Simulation summary

Co/Si-terminated CoSi(100) with adsorbed CoCl was studied in rev-vdW-DF2, where its shortest Co–Si bond length between adsorbate and surface equals 2.18 Å, its shortest bond between an Co atom of the adsorbate and an Co atom of the surface equals 2.48 Å, its shortest Cl–Co bond length between adsorbate and surface equals 2.30 Å and its internal Co-Cl bond length of the adsorbate equals 2.20 Å.